{"formula": "tetragonal Cu2FeAlTe4", "sg": "P-4m2, tetragonal", "case": "(001) surface plane", "xc": "r2SCAN", "remark": "may be polar", "surface energy σ [J/m^2]": 0.76}
{"formula": "monoclinic SrCaNd2Co4", "sg": "Pm, monoclinic", "case": "(001) surface plane", "xc": "r2SCAN", "surface energy σ [J/m^2]": 0.40}
{"formula": "tetragonal BaSeS2", "sg": "P-421m, tetragonal", "case": "(101) surface plane", "xc": "r2SCAN+rVV10", "surface energy σ [J/m^2]": 0.53}
{"formula": "tetragonal CaCl2", "case": "(101) surface plane", "xc": "r2SCAN", "surface energy σ [J/m^2]": 0.35}